Calculated properties

| Compound | Case | Functional | Remark | Result |
|---|---|---|---|---|
| an isolated pair of neutral Ru and Hg atoms | lowest electronic state found, relative to the separate atoms | scalar-relativistic Hartree-Fock | not checked against measurements | V(r = 2.6 Å) 0.491 eV |
| Ta(NMe2)5 adsorbed on hydroxylated rutile SnO2(110), with 4.7 terminal OH and 4.7 bridging OH per nm² | adsorbed without dissociation, 0.78/nm² | r²SCAN+rVV10 | the gap nearly closes, so it's sensitive to the cell and method | total Bader charge summed over the adsorbate atoms, net of nuclear charge 0.21 e; vacuum-level change caused by the adsorbate -0.96 eV |
| Al0.75Sc0.25N in the NaCl (B1) structure containing 8.33% lanthanum on the metal sites | zero external stress, random alloy modelled by one Al32Sc12La4N48 SQS | r²SCAN+rVV10 | the same calculation in HSE06 missed its lab check | theoretical energy gap (counting any defect levels) 1.65 eV |
| Ru4 cluster adsorbed on monolayer MoSe2 | most stable cluster geometry obtained, surface reaction not included | rev-vdW-DF2 | the same calculation in r2SCAN+rVV10 missed its lab check; rests on an intact structure that is metastable against reacting with the surface | energy cost of dividing into two surface-bound clusters with 2 and 2 atoms 4.20 eV |